Simulation summary

InZr3B [Pm-3m, no. 221] by r2SCAN meta-GGA => real permittivity ε′ at 633 nm 17, dielectric loss factor ε″ at 633 nm wavelength 18
IrTeSe4 [C2/m, no. 12] by r2SCAN+rVV10 => DOS-weighted average of E − EF over occupied Se 4p states -3.66 eV
Sr2Ga3Ge [Pmm2] by r2SCAN meta-GGA => L* 75, a* -8, CIE b* 6, CIELAB chroma 9
CdMgYbP2 [P3m1, no. 156] by r2SCAN shifted to the HSE06 gap => computed absorption onset relative to the band gap 0.22 eV, direct optical absorption onset E_onset at 10 μm⁻¹ 1.52 eV, α_dir(589 nm) 21 per μm, photovoltaic efficiency limit of a 0.5 μm film from direct optical transitions 26.3 %
SnGa3Sc4 [Pmm2, no. 25] by r2SCAN meta-GGA => L* 73, a* 2, CIE b* 3, CIELAB chroma 4
Y2Cu3Zn4Al [P-4m2] by r2SCAN meta-GGA => absorption cross section per unit volume of a small sphere in water from 400 to 700 nm 30 μm²/μm³, absorption cross section per unit volume of a small sphere in water from 700 to 1350 nm 2.8 μm²/μm³
C9H12O5 [P21, no. 4] by r2SCAN+SOC => SOC-induced valence-band spin splitting 0.00 meV, spin splitting of the conduction band 0.00 meV
Rb2Te5 [C2/m, no. 12] by r2SCAN+rVV10 => Rb 4p electron count per atom (filled states) 6.0, occupied Rb 4p band center relative to the valence band maximum -11.51 eV, Te 5s electron count per atom (filled states) 1.9, occupied Te 5s band center relative to the valence band maximum -11.05 eV, Te 5p electron count per atom (filled states) 4.3, occupied Te 5p band center relative to the valence band maximum -2.58 eV
Au3AgMg2 [P4/mmm, no. 123] by r2SCAN meta-GGA => real permittivity ε′ at 633 nm -25, dielectric loss factor ε″ at 633 nm wavelength 11
boron monosulfide (BS) [R3m, no. 160] by HSE06 hybrid DFT => computed band gap 2.94 eV [experiment: BS (rhombohedral (r-BS), R-3m): optical gap 3.1 eV (powder, absorption onset at 400 nm, p-type, UV-vis absorption)]
RuWTa14 [Cmmm, no. 65] by r2SCAN meta-GGA => bulk modulus B0 216 GPa
AuNiYSi2 [I-4m2, no. 119] by r2SCAN meta-GGA => Vzz(Y) 0.53 ×10²¹ V/m², quadrupole asymmetry parameter for yttrium 0.00, Vzz(Ni) 0.12 ×10²¹ V/m², quadrupole asymmetry parameter for nickel 0.00, size of the Ni NMR quadrupolar coupling CQ 0.474 MHz, highest nuclear quadrupole resonance frequency of nickel 0.237 MHz